Calculated properties

With r2SCAN + T-matrix and Boltzmann transport, we obtain for substitutional F on the P site in zinc-blende indium phosphide (#216) (off-centre F configuration, q = +2, n_def = 1 × 10^20 cm^-3, phonon–electron scattering omitted) (remark: this method missed its lab check on dopants that give free carriers; the defect's scattering is probably a little low; rough, as a distortion around the defect is nearly unstable) a κ_lat at room temperature with boundary scattering (L = 20 nm) of 3.22 W m-1 K-1, a κ_lat at room temperature with boundary scattering (L = 100 nm) of 5.50 W m-1 K-1 and a κ_lat at room temperature with boundary scattering (L = 1000 nm) of 7.92 W m-1 K-1. With HSE06 (partly with r2SCAN force constants) + T-matrix and Boltzmann transport, we obtain for substitutional Li in cubic diamond (carbon) (1 × 10²⁰ defects per cm³ in the +1 charge state, 2 unpaired spins each, lithium displaced from the lattice site on relaxation, excluding scattering by free carriers) (remark: the same calculation in r2SCAN missed its lab check on dopants that give free carriers; leaves out scattering by the defect's spin or reorientation; from a small supercell, whose images affect the defect strongly; rough, as a distortion around the defect is nearly unstable) a κ_lat at room temperature with boundary scattering (L = 20 nm) of 62.3 W m-1 K-1, a κ_lat at room temperature with boundary scattering (L = 100 nm) of 162 W m-1 K-1 and a κ_lat at room temperature with boundary scattering (L = 1000 nm) of 325 W m-1 K-1. Calculations on substitutional W on the Si site in zinc-blende silicon carbide (charge state +2, free-carrier scattering neglected, defect concentration 1 × 10²⁰ cm⁻³) with HSE06 (partly with r2SCAN force constants) + T-matrix and Boltzmann transport (remark: the same calculation in r2SCAN missed its lab check on dopants that give free carriers; the defect's scattering is probably a little low; from a small supercell, whose images affect the defect strongly) yield a phonon thermal conductivity at room temperature with defect-induced force-constant changes but no mass difference of 360 W m-1 K-1. Calculations on interstitial Ni in zinc-blende gallium arsenide (uncharged) with HSE06 (partly with r2SCAN force constants) + T-matrix and Boltzmann transport (remark: the same calculation in r2SCAN missed its lab check) yield a lattice thermal conductivity at room temperature for a defect concentration of 1 × 10¹⁷ cm⁻³ of 46.1 W m-1 K-1, a κ_L at room temperature with 1 × 10¹⁸ defects/cm³ of 45.6 W m-1 K-1, a phonon contribution to the thermal conductivity at room temperature with 1 × 10¹⁹ defects per cm³ of 41.7 W m-1 K-1, a phonon thermal conductivity at room temperature and a defect density of 1 × 10²⁰ cm⁻³ of 27.5 W m-1 K-1 and a κ_L at room temperature with 1 × 10²¹ defects/cm³ of 12.6 W m-1 K-1. Calculations on a vacancy on O's site in monoclinic HfO2 (P21/c) (threefold O site, neutral, 1e20 defects/cm³, axes a < b < c) with r2SCAN + T-matrix and Boltzmann transport (remark: this method missed its lab check; the host's anharmonic force constants fit less well than usual; a lower structure may have been missed; this charge state may not be the stable one) yield a lattice thermal conductivity along the a axis at room temperature of 11.8 W m-1 K-1, a lattice contribution to the thermal conductivity along [010] at room temperature of 12.6 W m-1 K-1 and a lattice contribution to the thermal conductivity normal to both the a and b axes at room temperature of 10.0 W m-1 K-1. Calculations on substitutional As on the Sb site in AlSb (aluminum antimonide) (#216) (with 1 × 10²⁰ cm⁻³ of charge-neutral defects) with PBEsol (partly with r2SCAN force constants) + T-matrix and Boltzmann transport (remark: the same calculation in r2SCAN missed its lab check) yield a lattice thermal conductivity κ_L at room temperature in the mass-only approximation for defect scattering of 33.7 W m-1 K-1 and a phonon thermal conductivity at room temperature with defect-induced force-constant changes but no mass difference of 36.8 W m-1 K-1. Calculations on substitutional As on the Si site in β-silicon nitride (#176) (charge state -1, off-site As (interstitial–vacancy-like), free-carrier scattering neglected, defect concentration 1×10²⁰ cm⁻³, directionally averaged) with r2SCAN + T-matrix and Boltzmann transport (remark: this method missed its lab check on dopants that give free carriers; may not be converged in the phonon mesh; this method makes the pure crystal's conductivity far too high) yield a lattice thermal conductivity κ_L at room temperature in the mass-only approximation for defect scattering of 120 W m-1 K-1. With r2SCAN + T-matrix and Boltzmann transport, we obtain for substitutional N on the O site in wurtzite beryllium oxide (charge state 0, 1 unpaired electron, defect density 1e20 cm⁻³, isotropic average) (remark: this method missed its lab check; leaves out scattering by the defect's spin or reorientation) a lattice thermal conductivity κ_L at room temperature in the mass-only approximation for defect scattering of 349 W m-1 K-1 and a phonon thermal conductivity at room temperature with defect-induced force-constant changes but no mass difference of 203 W m-1 K-1. Calculations on Sc on In's site in ZnInGaO4 (R3m) (ordered model, neutral, 1e20 defects/cm³, averaged over directions) with PBEsol (partly with r2SCAN force constants) + T-matrix and Boltzmann transport (remark: the same calculation in r2SCAN missed its lab check; the real, disordered material conducts heat much less well) yield a κ_lat at room temperature with boundary scattering (L = 20 nm) of 5.25 W m-1 K-1, a κ_lat at room temperature with boundary scattering (L = 100 nm) of 9.25 W m-1 K-1 and a κ_lat at room temperature with boundary scattering (L = 1000 nm) of 15.6 W m-1 K-1. Calculations on the gallium monovacancy (V_Ga) in β-gallium oxide (1 × 10²⁰ defects per cm³ on tetrahedral gallium sites, each of charge -3, excluding scattering by free electrons and holes, mean over crystal directions) with HSE06 (partly with r2SCAN force constants) + T-matrix and Boltzmann transport (remark: the same calculation in r2SCAN missed its lab check on dopants that give free carriers; the defect's scattering is probably a little low; the change in the bonds probably reaches beyond the atoms calculated; a lower structure may have been missed; this charge state may not be the stable one) yield a κ_lat at room temperature with boundary scattering (L = 20 nm) of 4.49 W m-1 K-1, a κ_lat at room temperature with boundary scattering (L = 100 nm) of 6.62 W m-1 K-1 and a κ_lat at room temperature with boundary scattering (L = 1000 nm) of 9.68 W m-1 K-1. With PBEsol (partly with r2SCAN force constants) + T-matrix and Boltzmann transport, we obtain for substitutional N on the O site in sapphire (alumina) (charge state +5, off-site N (interstitial–vacancy-like), free-carrier scattering neglected, defect concentration 1×10²⁰ cm⁻³, directionally averaged) (remark: the same calculation in r2SCAN missed its lab check on dopants that give free carriers; the defect's scattering is probably a little low) a phonon thermal conductivity at room temperature with defect-induced force-constant changes but no mass difference of 23.4 W m-1 K-1. With r2SCAN + T-matrix and Boltzmann transport, we obtain for interstitial Mn in w-aluminum nitride (charge state +1, free-carrier scattering neglected, defect concentration 1 × 10²⁰ cm⁻³) (remark: this method missed its lab check on dopants that give free carriers; the defect's scattering is probably a little low) a 300 K lattice thermal conductivity k_⊥c of 187 W m-1 K-1 and a c-axis lattice thermal conductivity κ_L at room temperature of 175 W m-1 K-1.